DFT results

r²SCAN gives tetragonal ScZr3Sb2 in P4mm a crystallographic density D_x of 6.79 g/cc, an energy relative to the most stable decomposition products of 10 meV atom⁻¹, an atomisation energy per atom of 5.15 eV per atom and a N(E_F) of 0.65 per eV per atom. r²SCAN predicts that post-spinel NaRu2O4 has a crystallographic density D_x of 6.46 g/cc, an energy relative to the most stable decomposition products of 6 meV atom⁻¹, an atomisation energy per atom of 4.87 eV per atom and a N(E_F) of 0.28 per eV per atom. r2SCAN+rVV10 predicts that In8Te3Se16S in I4/m has a crystallographic density D_x of 5.52 g/cc, an energy relative to the most stable decomposition products of 39 meV atom⁻¹ and an atomisation energy per atom of 3.13 eV per atom. r²SCAN gives monoclinic Sc3Sb2Se in C2/m a crystallographic density D_x of 5.33 g/cc, an energy relative to the most stable decomposition products of 20 meV atom⁻¹, an atomisation energy per atom of 4.63 eV per atom and a N(E_F) of 0.36 per eV per atom. r²SCAN predicts that CuIn3As2Se2 in P-4m2 has a crystallographic density D_x of 5.60 g/cc, an energy relative to the most stable decomposition products of 9 meV atom⁻¹, an atomisation energy per atom of 3.20 eV per atom and a N(E_F) of 0.00 per eV per atom. r²SCAN gives LuGa11Si36C36N12 in Cm a crystallographic density D_x of 4.16 g/cc, an energy relative to the most stable decomposition products of 68 meV atom⁻¹ and an atomisation energy per atom of 5.97 eV per atom. Experiment gives MoSi2 (I4/mmm) a density of 6.24 g/cm³ (C11, tetragonal, X-ray). r²SCAN predicts that α-MoSi2 has a crystallographic density D_x of 6.30 g/cc, an energy relative to the most stable decomposition products of -149 meV atom⁻¹, an atomisation energy per atom of 5.46 eV per atom and a N(E_F) of 0.07 per eV per atom. Experiment gives Ta2B (C16, I4/mcm) a density of 15.18 g/cm³ (X-ray density). r²SCAN gives tetragonal Ta2B in I4/m a crystallographic density D_x of 15.20 g/cc, an atomisation energy per atom of 7.96 eV per atom and a N(E_F) of 0.449 per eV per atom. In the lab, CuO (C2/c) shows a cohesive energy of 744.8 kJ/mol (298.15 K, atomisation enthalpy at 298 K). In the lab, CuO (tenorite, C2/c) shows a density of 6.51 g/cm³ (X-ray density). r²SCAN predicts that CuO in P42/mmc has a crystallographic density D_x of 6.14 g/cc, an energy relative to the most stable decomposition products of 9 meV atom⁻¹ and an atomisation energy per atom of 4.13 eV per atom. r²SCAN gives orthorhombic SrTiSi2O7 in Cmcm a crystallographic density D_x of 3.68 g/cc, an energy relative to the most stable decomposition products of 13 meV atom⁻¹ and an atomisation energy per atom of 6.46 eV per atom. r²SCAN gives tetragonal Pd4Au5 in I4/mmm a crystallographic density D_x of 15.96 g/cc, an energy relative to the most stable decomposition products of 9 meV atom⁻¹, an atomisation energy per atom of 3.82 eV per atom and a N(E_F) of 0.41 per eV per atom. r2SCAN+rVV10 predicts that orthorhombic YMg4Pd in Pmma has a crystallographic density D_x of 3.64 g/cc, an energy relative to the most stable decomposition products of 21 meV atom⁻¹, an atomisation energy per atom of 3.00 eV per atom and a N(E_F) of 0.51 per eV per atom. r²SCAN gives orthorhombic Dy4Ni3Ge in Pmm2 a crystallographic density D_x of 9.10 g/cc, an energy relative to the most stable decomposition products of 39 meV atom⁻¹ and a N(E_F) of 0.68 per eV per atom. r²SCAN predicts that monoclinic ScFe10Si2 in C2/m has a crystallographic density D_x of 6.78 g/cc, an energy relative to the most stable decomposition products of 33 meV atom⁻¹, an atomisation energy per atom of 4.80 eV per atom and a N(E_F) of 0.62 per eV per atom. In the lab, TaN (hexagonal, P-62m) shows a density of 14.36 g/cm³ (theoretical density) and a cohesive energy of 7.8 eV per atom (atomization enthalpy at 298 K, thermochemical cycle). r²SCAN predicts that orthorhombic TaN in Fmmm (non-spin-polarized) has a crystallographic density D_x of 15.07 g/cc, an atomisation energy per atom of 7.37 eV per atom and a N(E_F) of 0.258 per eV per atom. r²SCAN predicts that monoclinic VSi31O64 in C2 has a crystallographic density D_x of 2.33 g/cc, an energy relative to the most stable decomposition products of 17 meV atom⁻¹ and an atomisation energy per atom of 6.44 eV per atom.